Simulation summary

r2SCAN gives iron-silicon-boron metallic glass (67 at.% Fe, 9 at.% Si and 24 at.% B) (remark: a learned potential made the glass) a harmonic phonon specific heat at 500 K of 0.546 J g⁻¹ K⁻¹ and a harmonic phonon specific heat at 600 K of 0.557 J g⁻¹ K⁻¹. r2SCAN gives Ca3AlGa metallic glass (remark: a learned potential made the glass) a harmonic phonon specific heat at 100 K of 0.408 J g⁻¹ K⁻¹, a harmonic phonon specific heat at 150 K of 0.486 J g⁻¹ K⁻¹, a harmonic phonon specific heat at 200 K of 0.521 J g⁻¹ K⁻¹, a harmonic phonon specific heat at 250 K of 0.539 J g⁻¹ K⁻¹, a harmonic phonon specific heat at 300 K of 0.550 J g⁻¹ K⁻¹ and a harmonic phonon specific heat at 400 K of 0.560 J g⁻¹ K⁻¹. r2SCAN+rVV10 gives a-Hf15.7Ta15.1O69.2 (remark: a learned potential made the glass) a harmonic phonon specific heat at 500 K of 0.332 J g⁻¹ K⁻¹ and a harmonic phonon specific heat at 600 K of 0.343 J g⁻¹ K⁻¹. r2SCAN+rVV10 predicts that amorphous germanium-silicon-selenium (30 at.% Ge, 28 at.% Si and 42 at.% Se) (remark: a learned potential made the glass) has a harmonic phonon specific heat at 100 K of 0.226 J g⁻¹ K⁻¹, a harmonic phonon specific heat at 150 K of 0.287 J g⁻¹ K⁻¹, a harmonic phonon specific heat at 200 K of 0.323 J g⁻¹ K⁻¹, a harmonic phonon specific heat at 250 K of 0.345 J g⁻¹ K⁻¹, a harmonic phonon specific heat at 300 K of 0.359 J g⁻¹ K⁻¹ and a harmonic phonon specific heat at 400 K of 0.374 J g⁻¹ K⁻¹. r2SCAN+rVV10 predicts that a-ITZO (In:Sn:Zn = 59:31:10) (remark: a learned potential made the glass) has a harmonic phonon specific heat at 500 K of 0.431 J g⁻¹ K⁻¹ and a harmonic phonon specific heat at 600 K of 0.443 J g⁻¹ K⁻¹. r2SCAN+rVV10 gives amorphous Al46K25Si16Sr13 oxide (remark: a learned potential made the glass) a harmonic phonon specific heat at 100 K of 0.298 J g⁻¹ K⁻¹, a harmonic phonon specific heat at 150 K of 0.427 J g⁻¹ K⁻¹, a harmonic phonon specific heat at 200 K of 0.530 J g⁻¹ K⁻¹, a harmonic phonon specific heat at 250 K of 0.611 J g⁻¹ K⁻¹, a harmonic phonon specific heat at 300 K of 0.676 J g⁻¹ K⁻¹ and a harmonic phonon specific heat at 400 K of 0.768 J g⁻¹ K⁻¹. r2SCAN+rVV10 predicts that an amorphous solid of 5.0% Li2O, 95.0% GeO2 by moles (remark: a learned potential made the glass; the cells have voids) has a harmonic phonon specific heat at 500 K of 0.635 J g⁻¹ K⁻¹ and a harmonic phonon specific heat at 600 K of 0.663 J g⁻¹ K⁻¹. r2SCAN+rVV10 gives a-Hf25.8Al6.3La2.8O65.2 (remark: a learned potential made the glass) a harmonic phonon specific heat at 500 K of 0.357 J g⁻¹ K⁻¹ and a harmonic phonon specific heat at 600 K of 0.369 J g⁻¹ K⁻¹. r2SCAN+rVV10 predicts that a-Zn27.3Al18.2O54.5 (remark: a learned potential made the glass) has a harmonic phonon specific heat at 100 K of 0.243 J g⁻¹ K⁻¹, a harmonic phonon specific heat at 150 K of 0.359 J g⁻¹ K⁻¹, a harmonic phonon specific heat at 200 K of 0.453 J g⁻¹ K⁻¹, a harmonic phonon specific heat at 250 K of 0.525 J g⁻¹ K⁻¹, a harmonic phonon specific heat at 300 K of 0.580 J g⁻¹ K⁻¹ and a harmonic phonon specific heat at 400 K of 0.653 J g⁻¹ K⁻¹. r2SCAN+rVV10 gives a-Al29.4Mg10.1Y2.5O58 (remark: a learned potential made the glass) a harmonic phonon specific heat at 100 K of 0.231 J g⁻¹ K⁻¹, a harmonic phonon specific heat at 150 K of 0.403 J g⁻¹ K⁻¹, a harmonic phonon specific heat at 200 K of 0.551 J g⁻¹ K⁻¹, a harmonic phonon specific heat at 250 K of 0.670 J g⁻¹ K⁻¹, a harmonic phonon specific heat at 300 K of 0.763 J g⁻¹ K⁻¹ and a harmonic phonon specific heat at 400 K of 0.889 J g⁻¹ K⁻¹. r2SCAN+rVV10 gives a-B0.391C0.333N0.275:H (31 at.% H, density 2.721 g/cm³) (remark: a learned potential made the glass; the glass is under strong stress) a harmonic phonon specific heat at 500 K of 1.53 J g⁻¹ K⁻¹ and a harmonic phonon specific heat at 600 K of 1.76 J g⁻¹ K⁻¹. r2SCAN+rVV10 gives a-Ge28.6Si3.4La1.7O66.4 (remark: a learned potential made the glass) a harmonic phonon specific heat at 500 K of 0.612 J g⁻¹ K⁻¹ and a harmonic phonon specific heat at 600 K of 0.640 J g⁻¹ K⁻¹. r2SCAN+rVV10 predicts that a-Nb21.4Ta3.7W3.1O71.9 (remark: a learned potential made the glass; the cells have voids) has a harmonic phonon specific heat at 500 K of 0.500 J g⁻¹ K⁻¹ and a harmonic phonon specific heat at 600 K of 0.519 J g⁻¹ K⁻¹. r2SCAN+rVV10 predicts that a-In15.4Sn13.7W5.1O65.8 (remark: a learned potential made the glass) has a harmonic phonon specific heat at 100 K of 0.156 J g⁻¹ K⁻¹, a harmonic phonon specific heat at 150 K of 0.227 J g⁻¹ K⁻¹, a harmonic phonon specific heat at 200 K of 0.282 J g⁻¹ K⁻¹, a harmonic phonon specific heat at 250 K of 0.322 J g⁻¹ K⁻¹, a harmonic phonon specific heat at 300 K of 0.352 J g⁻¹ K⁻¹ and a harmonic phonon specific heat at 400 K of 0.391 J g⁻¹ K⁻¹. r2SCAN+rVV10 gives amorphous germanium-tellurium-sulfur (7 at.% Ge, 54 at.% Te and 39 at.% S) (remark: a learned potential made the glass) a harmonic phonon specific heat at 500 K of 0.281 J g⁻¹ K⁻¹ and a harmonic phonon specific heat at 600 K of 0.283 J g⁻¹ K⁻¹. r2SCAN+rVV10 predicts that a-Ta23.5Y7O69.4 (remark: a learned potential made the glass) has a harmonic phonon specific heat at 500 K of 0.368 J g⁻¹ K⁻¹ and a harmonic phonon specific heat at 600 K of 0.381 J g⁻¹ K⁻¹.